DFT results

compound & case & functional & remark & surface-normal component of the infrared intensity per cell [km/mol] \\
\hline
α-cristobalite SiO2(101) with 4.9 single silanols per nm² & band of the O-H stretch of weakly hydrogen-bonded OH bonded to Si (one mode per cell) at the reacting site before the step Hf-O-H* + ZnEt2 → Hf-O-ZnEt* + C2H6 (earlier: HfCl4 binds at O-H and loses Cl as HCl, then H2O replaces the grafted group's Cl with OH, releasing HCl (three times)), 1.6 nm² cell & rev-vdW-DF2 & not checked against measurements & 3.3 \\